Simulation summary

[ωB97M-V//ωB97X-D3(BJ)] gaseous Ir(thd)(CO), name: carbonyl(2,2,6,6-tetramethyl-3,5-heptanedionato)iridium: Ir 5d contribution to the orbital from which the electron is removed in vertical ionisation = 76 %, Ir 6s contribution to the orbital from which the electron is removed in vertical ionisation = 21 %, RMS radius of the orbital vacated by vertical ionization = 1.3 Å
[ωB97M-V//ωB97X-D3(BJ)] gaseous IrCp(NCMe), name: (acetonitrile)(cyclopentadienyl)iridium: Ir 5d contribution to the orbital from which the electron is removed in vertical ionisation = 38 %, C 2p contribution to the orbital from which the electron is removed in vertical ionisation = 33 %, Ir 6s contribution to the orbital from which the electron is removed in vertical ionisation = 22 %, portion of the vertically ionised orbital falling outside the shells occupied in the free atoms = 5 %, RMS radius of the orbital vacated by vertical ionization = 1.9 Å
[ωB97M-V//ωB97X-D3(BJ)] gaseous Ir(allyl)(CO)3, name: (allyl)tricarbonyliridium: Ir 5d contribution to the orbital from which the electron is removed in vertical ionisation = 45 %, C 2p contribution to the orbital from which the electron is removed in vertical ionisation = 26 %, C 2s contribution to the orbital from which the electron is removed in vertical ionisation = 12 %, O 2p contribution to the orbital from which the electron is removed in vertical ionisation = 8 %, portion of the vertically ionised orbital falling outside the shells occupied in the free atoms = 5 %, RMS radius of the orbital vacated by vertical ionization = 1.8 Å
[ωB97M-V//ωB97X-D3(BJ)] gaseous IrCp, name: (cyclopentadienyl)iridium: Ir 5d contribution to the orbital from which the electron is removed in vertical ionisation = 50 %, C 2p contribution to the orbital from which the electron is removed in vertical ionisation = 45 %, portion of the vertically ionised orbital falling outside the shells occupied in the free atoms = 5 %, RMS radius of the orbital vacated by vertical ionization = 1.8 Å
[ωB97M-V//ωB97X-D3(BJ)] gaseous IrF(CO)2, name: dicarbonylfluoroiridium: Ir 5d contribution to the orbital from which the electron is removed in vertical ionisation = 71 %, Ir 6s contribution to the orbital from which the electron is removed in vertical ionisation = 23 %, RMS radius of the orbital vacated by vertical ionization = 1.3 Å
[ωB97M-V//ωB97X-D3(BJ)] gaseous IrBr, name: iridium monobromide: Ir 5d contribution to the orbital from which the electron is removed in vertical ionisation = 60 %, Ir 6s contribution to the orbital from which the electron is removed in vertical ionisation = 34 %, Br 4p contribution to the orbital from which the electron is removed in vertical ionisation = 6 %, RMS radius of the orbital vacated by vertical ionization = 1.4 Å
[ωB97M-V//ωB97X-D3(BJ)] gaseous IrCp(NH3), name: ammine(cyclopentadienyl)iridium: Ir 5d contribution to the orbital from which the electron is removed in vertical ionisation = 51 %, C 2p contribution to the orbital from which the electron is removed in vertical ionisation = 43 %, portion of the vertically ionised orbital falling outside the shells occupied in the free atoms = 5 %, RMS radius of the orbital vacated by vertical ionization = 1.8 Å
[ωB97M-V//ωB97X-D3(BJ)] gaseous IrCl2Br2, name: dibromodichloroiridium (remark: a ground state's spin is unsure; spin-contaminated): Ir 5d contribution to the orbital from which the electron is removed in vertical ionisation = 47 %, Cl 3p contribution to the orbital from which the electron is removed in vertical ionisation = 32 %, Br 4p contribution to the orbital from which the electron is removed in vertical ionisation = 20 %, RMS radius of the orbital vacated by vertical ionization = 2.0 Å